DFT results

compound & symmetry & case & theory & result \\
\hline
GaNb2C MAX phase & P6_3/mmc & biaxial ε∥ = +2.4%, (11-20) plane & HSE06 & electronic density of states near the Fermi level (within about 0.2 eV) 0.350 states/eV per atom; strain energy 20.23 meV atom⁻¹; mean biaxial stress (tension positive) 8.840 GPa \\
Ga3Cu2Y & P6/mmm & - & r²SCAN & electronic density of states near the Fermi level (within about 0.2 eV) 0.251 states/eV per atom; intraband plasma frequency ωp (isotropic average) 5.159 eV; in-plane Drude plasma frequency 5.213 eV; ωp ∥ c 5.051 eV; bulk resistivity × MFP, directional mean 15.06 10⁻¹⁶ Ω m²; ab-plane ρ × λ 14.56 10⁻¹⁶ Ω m² \\
Ti2TaSiC4 & P3m1 & - & r2SCAN+rVV10 & electronic density of states near the Fermi level (within about 0.2 eV) 0.327 states/eV per atom \\
Sn2HfSe6 & C2/m & - & rVV10 & electronic density of states near the Fermi level (within about 0.2 eV) 0.192 states/eV per atom; modulus of rigidity (Hill average) 16.51 GPa; Hill Young's modulus EH 42.73 GPa; Hill-averaged Poisson ratio 0.294 \\
Cu2NiFe & P4mm & - & r²SCAN & electronic density of states near the Fermi level (within about 0.2 eV) 0.526 states/eV per atom; average band velocity magnitude at EF 5.048 10⁵ m/s; spin polarization around the Fermi energy -48.65 %; maximum spin magnetic moment on a single atom 2.977 Bohr magnetons \\
CuCa & Pm-3m & - & BLYP & electronic density of states near the Fermi level (within about 0.2 eV) 0.804 states/eV per atom; average band velocity magnitude at EF 5.702 10⁵ m/s; intraband plasma frequency ωp (isotropic average) 6.119 eV; bulk resistivity × MFP, directional mean 9.126 10⁻¹⁶ Ω m² \\
ε-TaN & P-62m & - & LDA & electronic density of states near the Fermi level (within about 0.2 eV) 0.102 states/eV per atom \\
ZnRu2W & Fm-3m & - & LDA & electronic density of states near the Fermi level (within about 0.2 eV) 0.164 states/eV per atom; average band velocity magnitude at EF 5.065 10⁵ m/s \\